Simulation summary

Within LC-ωPBE-D3(BJ)/SMD//B3LYP-D4, Sn–N bond breaking by HF2⁻(aq) in the Sn(OH)3-NHSn(OH)3 cluster model of an oxidized Sn nitride surface (3 added explicit waters, c(etchant) = 1 mol/L, via initial addition of the new group to the metal) (remark: this method missed its lab check; includes the metal's uptake of water; the metal may hold too few waters; forms with a further bridge, which can be much lower, were left out) is found to have a ΔG of the reactant complex vs. separated reactants (25 °C) of -97.6 kJ/mol, a Gibbs free energy of the first transition state (Sn-F bond formation and H transfer) relative to the separated reactants at 25 °C of -78.7 kJ/mol, a Gibbs energy change at 25 °C from the separated reactants to the first intermediate (bond uncleaved, metal bearing a new group other than water) of -127.5 kJ/mol, a free energy of the second transition state (Sn–F bond formation and hydrogen transfer) with respect to the isolated reactants at 25 °C of -68.8 kJ/mol, a Gibbs energy of the 2nd intermediate with respect to the infinitely separated reactants at 25 °C (bond retained, new group other than water coordinated to the metal) of -126.3 kJ/mol and a ΔG(TS3, Sn–N cleavage) vs. separated reactants at 25 °C of -66.9 kJ/mol. the splitting of the silicon model compound SiH(SiH3)2-SiH3 at the Si-Si bond by the OH⁻ anion in water (with 3 extra explicit water molecules and 1 M etchant, via an associative route) was studied in r²SCAN-D4/SMD//B3LYP-D4 (remark: this method missed its lab check), where its ΔG of the reactant complex vs. separated reactants (25 °C) equals 33.2 kJ/mol, its G_rel of the 1st TS (forming Si–O bond, 25 °C, zero at separated reactants) equals 52.6 kJ/mol, its ΔG for forming the first intermediate, an adduct, from the separate reactants at 25 °C equals 38.5 kJ/mol, its free energy of the second transition state (Si–Si bond breaking) with respect to the isolated reactants at 25 °C equals 67.7 kJ/mol, its Gibbs energy of the 2nd intermediate with respect to the infinitely separated reactants at 25 °C (bond ruptured, new group attached to the centre) equals 48.8 kJ/mol and its Gibbs free energy change at 25 °C from the isolated reactants to the third transition state (transfer of hydrogen) equals 43.3 kJ/mol. Within r²SCAN-D4/SMD//B3LYP-D4, the aqueous cleavage of the Si-N bond of Si(NHSiH3)2(OH)-NHSiH3 (a cluster model of silicon nitride) by HF with acetic acid (3 further explicit waters, etchant at 1 mol/L, its parts already together, associative path) (remark: this method missed its lab check) is found to have a ΔG of the reactant complex vs. separated reactants (25 °C) of 16.6 kJ/mol, a G_rel of the 1st TS (forming Si–F bond, 25 °C, zero at separated reactants) of 32.9 kJ/mol, a ΔG of the adduct intermediate with respect to the separate reactants at 25 °C of -12.3 kJ/mol, a ΔG‡(TS2) with respect to the separated reactants for Si–N bond scission at 25 °C of -9.8 kJ/mol and a Gibbs free energy change from the separated reactants to the product complex at 25 °C of -35.6 kJ/mol. the breaking of the germanium–oxygen bond of GeF3-OSiH3, a cluster mimicking the oxide formed from SiGe, by the F⁻ ion in water (with 3 extra explicit water molecules and 1 M etchant, via an associative route) was studied in ωB97M-V/C-PCM//B3LYP-D4 (remark: this method missed its lab check), where its ΔG of the reactant complex vs. separated reactants (25 °C) equals 47.8 kJ/mol, its ΔG for forming the first intermediate, an adduct, from the separate reactants at 25 °C equals -68.1 kJ/mol, its G(TS2) − G(separated reactants) at 25 °C (TS2: Ge–F formation + 3 H transfers) equals -49.9 kJ/mol, its G_rel of intermediate 2 (adduct, 25 °C, reference: reactants at infinite separation) equals -96.5 kJ/mol, its Gibbs free energy of TS3 (2 H transfers) relative to the separated reactants at 25 °C equals -67.8 kJ/mol and its G_rel of the 3rd intermediate (adduct, T = 25 °C, zero at isolated reactants) equals -80.9 kJ/mol. Within LC-ωPBE-D3(BJ)/SMD//B3LYP-D4, the aqueous cleavage of the Si-O bond of Si(C2H5)(OH)2-OSiH3 (a cluster model of a low-k film or a silane's monolayer) by HF2⁻ (3 further explicit waters, etchant at 1 mol/L, associative path) (remark: this method missed its lab check) is found to have a ΔG of the reactant complex vs. separated reactants (25 °C) of 16.9 kJ/mol, a G_rel of the 1st TS (forming Si–F bond, 25 °C, zero at separated reactants) of 70.2 kJ/mol, a ΔG of the adduct intermediate with respect to the separate reactants at 25 °C of 57.0 kJ/mol, a ΔG(TS2, Si–O cleavage + H transfer) vs. separated reactants at 25 °C of 70.7 kJ/mol and a Gibbs free energy change from the separated reactants to the product complex at 25 °C of 25.2 kJ/mol. the cleavage of the Si–O bond by aqueous F⁻ in the Si(OH)3-OSi(OSiH3)3 cluster model of SiO2 (with 3 extra explicit water molecules and 1 M etchant, via an associative route) was studied in ωB97M-V/SMD//B3LYP-D4 (remark: this method missed its lab check), where its ΔG of the reactant complex vs. separated reactants (25 °C) equals 11.6 kJ/mol, its G_rel of the 1st TS (forming Si–F bond, 25 °C, zero at separated reactants) equals 24.5 kJ/mol, its ΔG of the adduct intermediate with respect to the separate reactants at 25 °C equals 12.1 kJ/mol, its ΔG‡(TS2) with respect to the separated reactants for Si–O bond scission at 25 °C equals 44.5 kJ/mol and its Gibbs free energy change from the separated reactants to the product complex at 25 °C equals 35.1 kJ/mol. Within PBE0-D3(BJ)/SMD//B3LYP-D4, the reaction of the OH⁻ anion with GeH2(OH)–SGeH3 (model compound for GeS2) that cleaves the Ge–S linkage in water (with 3 extra explicit water molecules and 1 M etchant, via an associative route) (remark: this method missed its lab check) is found to have a ΔG of the reactant complex vs. separated reactants (25 °C) of 3.1 kJ/mol, a Gibbs free energy of the first transition state (Ge-O bond formation and H transfer) relative to the separated reactants at 25 °C of 40.2 kJ/mol, a ΔG of the adduct intermediate with respect to the separate reactants at 25 °C of 14.6 kJ/mol and a Gibbs free energy change from the separated reactants to the product complex at 25 °C of -7.9 kJ/mol. Within ωB97M-V/C-PCM//B3LYP-D4, the aqueous-phase F⁻ attack that cleaves the Si–N bond of the SiN_x model cluster Si(OH)3-NHSi(OH)3 (with 3 extra explicit water molecules and 1 M etchant, via an associative route) (remark: this method missed its lab check) is found to have a ΔG of the reactant complex vs. separated reactants (25 °C) of -1.9 kJ/mol, a G_rel of the 1st TS (forming Si–F bond, 25 °C, zero at separated reactants) of 27.1 kJ/mol, a ΔG for forming the first intermediate, an adduct, from the separate reactants at 25 °C of 13.7 kJ/mol, a relative Gibbs energy of TS2 (hydrogen transfer, 25 °C, separated reactants as zero) of 41.0 kJ/mol, a G_rel of intermediate 2 (adduct, 25 °C, reference: reactants at infinite separation) of 7.3 kJ/mol and a ΔG(TS3, Si–N cleavage + H transfer) vs. separated reactants at 25 °C of 21.5 kJ/mol. the aqueous cleavage of the Si-Ge bond of SiH2(GeH3)-GeH3 (a cluster model of SiGe) by water (helped by HF) (3 further explicit waters, etchant at 1 mol/L, direct path with no adduct) was studied in LC-ωPBE-D3(BJ)/SMD//B3LYP-D4 (remark: this method missed its lab check), where its ΔG of the reactant complex vs. separated reactants (25 °C) equals 25.1 kJ/mol, its TS1 Gibbs energy at 25 °C referenced to the separated reactants (silicon–oxygen bond formation, silicon–germanium bond cleavage and hydrogen transfer) equals 135.1 kJ/mol, its Gibbs free energy change from the separated reactants to the bond-cleaved intermediate bearing a new group on the central atom at 25 °C equals 135.8 kJ/mol, its G_rel of the 2nd TS (4 H transfers, T = 25 °C, zero at isolated reactants) equals 129.5 kJ/mol and its Gibbs free energy change from the separated reactants to the product complex at 25 °C equals -16.8 kJ/mol. Within ωB97M-V/SMD//B3LYP-D4, the aqueous cleavage of the In-O bond of In(OH)F(H2O)-OIn(OH)2(H2O) (a cluster model of In2O3) by H3PO4 (3 further explicit waters, etchant at 1 mol/L, a path on which the metal first binds the new group) (remark: this method missed its lab check; includes the metal's uptake of water; the metal may hold too few waters; forms with a further bridge, which can be much lower, were left out) is found to have a ΔG of the reactant complex vs. separated reactants (25 °C) of -78.7 kJ/mol, a G_rel of the 1st TS (forming In–O bond, 25 °C, zero at separated reactants) of -68.4 kJ/mol, a ΔG(INT) relative to isolated reactants (bond unbroken, new metal-bound group other than H₂O, T = 25 °C) of -117.7 kJ/mol, a ΔG‡(TS2) with respect to the separated reactants for In–O bond scission at 25 °C of -70.8 kJ/mol and a Gibbs free energy change from the separated reactants to the product complex at 25 °C of -77.6 kJ/mol. the splitting of WO2(OH)-OWO2OH (model cluster for WO3) at its W–O bond by aqueous HF with two etchant molecules taking part (3 extra explicit H2O, [preassociated etchant] = 1 M, via initial coordination of the entering group to the metal) was studied in r²SCAN-D4/SMD//B3LYP-D4 (remark: this method missed its lab check; includes the metal's uptake of water; the metal may hold too few waters; forms with a further bridge, which can be much lower, were left out), where its ΔG of the reactant complex vs. separated reactants (25 °C) equals -3.2 kJ/mol, its Gibbs energy change at 25 °C from the separated reactants to the first intermediate (bond uncleaved, metal bearing a new group other than water) equals -50.7 kJ/mol, its G_rel of the 2nd TS (3 H transfers, T = 25 °C, zero at isolated reactants) equals -8.1 kJ/mol, its Gibbs energy of the 2nd intermediate with respect to the infinitely separated reactants at 25 °C (bond retained, new group other than water coordinated to the metal) equals -18.7 kJ/mol and its Gibbs free energy change from the separated reactants to the product complex at 25 °C equals -13.9 kJ/mol. the aqueous scission of the indium–oxygen bond in In(OH)2(H2O)-OIn(OH)2(H2O) (a molecular model for In2O3) by HF in the presence of H3O⁺ (3 extra explicit H2O, [preassociated etchant] = 1 M, via initial coordination of the entering group to the metal) was studied in LC-ωPBE-D3(BJ)/SMD//B3LYP-D4 (remark: this method missed its lab check; includes the metal's uptake of water; the metal may hold too few waters; forms with a further bridge, which can be much lower, were left out), where its ΔG of the reactant complex vs. separated reactants (25 °C) equals -127.6 kJ/mol, its G_rel of the 1st TS (forming In–F bond, 25 °C, zero at separated reactants) equals -83.5 kJ/mol, its ΔG(INT) relative to isolated reactants (bond unbroken, new metal-bound group other than H₂O, T = 25 °C) equals -125.1 kJ/mol, its ΔG(TS2, In–O cleavage + H transfer) vs. separated reactants at 25 °C equals -65.5 kJ/mol and its Gibbs free energy change from the separated reactants to the product complex at 25 °C equals -82.6 kJ/mol. Si–N bond cleavage by HF together with H3O⁺ in the silicon nitride cluster model Si(NH2)2F-NHSiH3 in aqueous solution (3 additional explicit water molecules, 1 M preassociated etchant, associative pathway) was studied in PBE0-D3(BJ)/SMD//B3LYP-D4 (remark: this method missed its lab check), where its ΔG of the reactant complex vs. separated reactants (25 °C) equals -17.5 kJ/mol, its relative Gibbs free energy of TS1 (Si-F bond forming and 3 H transfers, 25 °C, separated reactants set to zero) equals -4.2 kJ/mol, its ΔG for forming the first intermediate, an adduct, from the separate reactants at 25 °C equals -91.4 kJ/mol, its ΔG_TS2 relative to the free reactants (Si-O bond forming, T = 25 °C) equals -74.4 kJ/mol, its G_rel of intermediate 2 (adduct, 25 °C, reference: reactants at infinite separation) equals -102.8 kJ/mol and its G_rel of the 3rd intermediate (adduct, T = 25 °C, zero at isolated reactants) equals -91.5 kJ/mol. Within ωB97M-V/C-PCM//B3LYP-D4, aqueous-phase Si-N cleavage by HF + H3PO4 in Si(NH2)3-N(SiH3)2 (SiN cluster model) (3 additional explicit water molecules, 1 M preassociated etchant, associative pathway) (remark: this method missed its lab check) is found to have a ΔG of the reactant complex vs. separated reactants (25 °C) of 13.7 kJ/mol, a G_rel of the 1st TS (forming Si–F bond, 25 °C, zero at separated reactants) of 14.5 kJ/mol, a ΔG for forming the first intermediate, an adduct, from the separate reactants at 25 °C of -34.0 kJ/mol, a G_rel of intermediate 2 (adduct, 25 °C, reference: reactants at infinite separation) of -56.4 kJ/mol, a ΔG of TS3 vs. separated reactants (Si-O bond forming, 2 H transfers, 25 °C) of -17.6 kJ/mol and a G_rel of the 3rd intermediate (adduct, T = 25 °C, zero at isolated reactants) of -118.4 kJ/mol. Within DLPNO-CCSD(T)/CBS//B3LYP-D4 plus ωB97M-V/SMD solvation, the aqueous cleavage of the Si-O bond of Si(OH)3-OCH3 (a cluster model of deposited SiO2) by HF (with 3 extra explicit water molecules and 1 M etchant, via an associative route) (remark: this method missed its lab check) is found to have a ΔG of the reactant complex vs. separated reactants (25 °C) of 18.7 kJ/mol, a G_rel of the 1st TS (forming Si–F bond, 25 °C, zero at separated reactants) of 72.1 kJ/mol, a ΔG for forming the first intermediate, an adduct, from the separate reactants at 25 °C of 41.7 kJ/mol, a G_rel of the 2nd TS (2 H transfers, T = 25 °C, zero at isolated reactants) of 51.4 kJ/mol, a G_rel of intermediate 2 (adduct, 25 °C, reference: reactants at infinite separation) of 17.1 kJ/mol and a ΔG(TS3, Si–O cleavage) vs. separated reactants at 25 °C of 19.6 kJ/mol. the reaction of the HF2⁻ anion with Si(CH2SiH3)(OH)2–NHSiH3 (model compound for SiCN) that cleaves the Si–N linkage in water (with 3 extra explicit water molecules and 1 M etchant, via an associative route) was studied in PBE0-D3(BJ)/SMD//B3LYP-D4 (remark: this method missed its lab check), where its ΔG of the reactant complex vs. separated reactants (25 °C) equals 13.5 kJ/mol, its G_rel of the 1st TS (forming Si–F bond, 25 °C, zero at separated reactants) equals 68.9 kJ/mol, its ΔG of the adduct intermediate with respect to the separate reactants at 25 °C equals 15.3 kJ/mol and its Gibbs free energy change from the separated reactants to the product complex at 25 °C equals -25.3 kJ/mol. the aqueous-phase oxidation of Si(OH)3-SiH3 (a model cluster for silicon) by HO2⁻ at the Si-Si bond (with 3 extra water molecules treated explicitly, 1 mol L⁻¹ etchant, oxidation via a multistep mechanism) was studied in ωB97M-V/SMD//B3LYP-D4 (remark: this method missed its lab check), where its ΔG of the reactant complex vs. separated reactants (25 °C) equals -9.8 kJ/mol, its G_rel of the 1st TS (forming Si–O bond, 25 °C, zero at separated reactants) equals 13.4 kJ/mol, its ΔG of the adduct intermediate with respect to the separate reactants at 25 °C equals -0.4 kJ/mol, its second transition-state free energy at 25 °C for silicon–oxygen bond formation with hydrogen transfer and cleavage of the Si–Si and O–O bonds, referenced to infinitely separated reactants equals 21.1 kJ/mol and its Gibbs free energy change from the separated reactants to the product complex at 25 °C equals -561.1 kJ/mol. Within LC-ωPBE-D3(BJ)/SMD//B3LYP-D4, aqueous hydrolysis of the silicon–nitrogen bond by H2O in silicon nitride modeled as the Si(NH2)3-NHSi(NH2)3 cluster (microsolvated by 3 additional waters, in pure water, associative channel) (remark: this method missed its lab check) is found to have a ΔG of the reactant complex vs. separated reactants (25 °C) of 0.6 kJ/mol, a G_rel of the 1st TS (forming Si–O bond, 25 °C, zero at separated reactants) of 69.0 kJ/mol, a ΔG for forming the first intermediate, an adduct, from the separate reactants at 25 °C of -12.0 kJ/mol, a G_rel of the 2nd TS (2 H transfers, T = 25 °C, zero at isolated reactants) of 19.4 kJ/mol, a G_rel of intermediate 2 (adduct, 25 °C, reference: reactants at infinite separation) of 2.6 kJ/mol and a ΔG(TS3, Si–N cleavage) vs. separated reactants at 25 °C of 24.4 kJ/mol. Within LC-ωPBE-D3(BJ)/SMD//B3LYP-D4, the aqueous scission of the aluminum–oxygen bond in Al(OH)F(H2O)-OAl(OH)2(H2O) (a molecular model for Al2O3) by HF in the presence of H3O⁺ (3 extra explicit H2O, [preassociated etchant] = 1 M, via initial coordination of the entering group to the metal) (remark: this method missed its lab check; includes the metal's uptake of water; the metal may hold too few waters; forms with a further bridge, which can be much lower, were left out) is found to have a ΔG of the reactant complex vs. separated reactants (25 °C) of -78.4 kJ/mol, a Gibbs free energy of the first transition state (Al-F bond formation and H transfer) relative to the separated reactants at 25 °C of -25.6 kJ/mol, a ΔG(INT) relative to isolated reactants (bond unbroken, new metal-bound group other than H₂O, T = 25 °C) of -89.8 kJ/mol, a ΔG‡(TS2) with respect to the separated reactants for Al–O bond scission at 25 °C of -38.3 kJ/mol and a Gibbs free energy change from the separated reactants to the product complex at 25 °C of -66.0 kJ/mol. the reaction of the OH⁻ anion with GaCl2(H2O)–AsH2 (model compound for GaAs) that cleaves the Ga–As linkage in water (hydrolysis reaction, 3 additional explicit waters, etchant concentration 1 mol/L) was studied in LC-ωPBE-D3(BJ)/SMD//B3LYP-D4 (remark: this method missed its lab check; includes the metal's uptake of water; the metal may hold too few waters), where its ΔG of the reactant complex vs. separated reactants (25 °C) equals -59.8 kJ/mol, its Gibbs energy of the first transition state relative to the separated reactants (Ga-As breaks, 25 °C) equals 50.9 kJ/mol, its Gibbs energy of the intermediate relative to the separated reactants (with the bond broken and no new group other than water on the metal, 25 °C) equals 22.2 kJ/mol and its Gibbs free energy change from the separated reactants to the product complex at 25 °C equals -60.1 kJ/mol. Within ωB97M-V/C-PCM//B3LYP-D4, the aqueous cleavage of the Si-O bond of Si((CH2)3NH2)(OH)2-OSiH3 (a cluster model of a low-k film or a silane's monolayer) by F⁻ (with 3 extra explicit water molecules and 1 M etchant, via an associative route) (remark: this method missed its lab check) is found to have a ΔG of the reactant complex vs. separated reactants (25 °C) of 25.4 kJ/mol, a G_rel of the 1st TS (forming Si–F bond, 25 °C, zero at separated reactants) of 51.5 kJ/mol, a ΔG of the adduct intermediate with respect to the separate reactants at 25 °C of 47.3 kJ/mol, a ΔG‡(TS2) with respect to the separated reactants for Si–O bond scission at 25 °C of 68.6 kJ/mol and a Gibbs free energy change from the separated reactants to the product complex at 25 °C of 38.0 kJ/mol. Within LC-ωPBE-D3(BJ)/SMD//B3LYP-D4, the aqueous cleavage of the Si-N bond of Si(OH)3-NH2 (a cluster model of silicon nitride) by NH2OH (by its O) (with 3 extra explicit water molecules and 1 M etchant, via an associative route) (remark: this method missed its lab check) is found to have a ΔG of the reactant complex vs. separated reactants (25 °C) of 24.1 kJ/mol, a G_rel of the 1st TS (forming Si–O bond, 25 °C, zero at separated reactants) of 50.9 kJ/mol, a ΔG for forming the first intermediate, an adduct, from the separate reactants at 25 °C of 17.8 kJ/mol, a G_rel of intermediate 2 (adduct, 25 °C, reference: reactants at infinite separation) of -1.2 kJ/mol, a ΔG(TS3, Si–N cleavage) vs. separated reactants at 25 °C of 24.9 kJ/mol and a Gibbs free energy change from the separated reactants to the product complex at 25 °C of -19.0 kJ/mol. Ti–O bond cleavage in TiF3-OTi(OH)3 (a cluster model of TiO2) by HCl in aqueous solution (3 extra explicit H2O, [preassociated etchant] = 1 M, via initial coordination of the entering group to the metal) was studied in ωB97M-V/C-PCM//B3LYP-D4 (remark: this method missed its lab check; includes the metal's uptake of water; the metal may hold too few waters; forms with a further bridge, which can be much lower, were left out), where its ΔG of the reactant complex vs. separated reactants (25 °C) equals -19.9 kJ/mol, its G_rel of the 1st TS (forming Ti–Cl bond, 25 °C, zero at separated reactants) equals -13.8 kJ/mol, its Gibbs energy change at 25 °C from the separated reactants to the first intermediate (bond uncleaved, metal bearing a new group other than water) equals -38.1 kJ/mol, its relative Gibbs energy of TS2 (hydrogen transfer, 25 °C, separated reactants as zero) equals -15.5 kJ/mol, its Gibbs energy of the 2nd intermediate with respect to the infinitely separated reactants at 25 °C (bond retained, new group other than water coordinated to the metal) equals -30.6 kJ/mol and its ΔG(TS3, Ti–O cleavage) vs. separated reactants at 25 °C equals 19.7 kJ/mol. Within r²SCAN-D4/SMD//B3LYP-D4, Ta-O bond breaking by acid hydrolysis (H3O⁺, aqueous) in the TaO(OH)2-OTaO(OH)2 cluster model of Ta2O5 (hydrolysis reaction, 4 additional explicit waters, etchant concentration 1 mol/L) (remark: this method missed its lab check; includes the metal's uptake of water; the metal may hold too few waters; forms with a further bridge, which can be much lower, were left out) is found to have a ΔG of the reactant complex vs. separated reactants (25 °C) of -83.2 kJ/mol, a ΔG(separated reactants → TS) at 25 °C for Ta–O rupture of -18.1 kJ/mol and a Gibbs free energy change from the separated reactants to the product complex at 25 °C of -37.6 kJ/mol.